We ran r2SCAN on MgGaAlSe2Te2 [C2, no. 5] and found that its average electron effective mass is 0.32 m0. We ran HISS on In4AlAs4Sb [R3m] and found that its average electron effective mass is 0.06 m0. When Mg3VO4 [P2/c, no. 13] is calculated with r2SCAN, the average electron effective mass is 0.38 m0. When La2I5Br [Amm2] is calculated with HSE06+D3(BJ), the average electron effective mass is 0.93 m0. When Ca3ZnO4 [I4/mmm, no. 139] is calculated with r2SCAN, the average electron effective mass is 0.39 m0. We ran r2SCAN on CsNa2ScP2O8 [P-3m1, no. 164] and found that its average electron effective mass is 1.15 m0. When Sc2TeSeH2 [P-6m2, no. 187] is calculated with PBEsol, the average electron effective mass is 0.20 m0. When Li2BaZrO4 [I-42m, no. 121] is calculated with PBEsol, the average electron effective mass is 0.68 m0.